First-principles data

r2SCAN gives a regular Si-Si bond + N near the SiO2/Si(001) interface (model 2) (1.9 Å into the Si from interface 1) (remark: one site in one model; shallow levels aren't counted; the defect moves or rebonds away from this site; its rebonding leaves an atom further out short of a bond) a stable charge with the Fermi level at the VBM of Si of 1 e and a stable charge with the Fermi level at the CBM of Si of -1 e.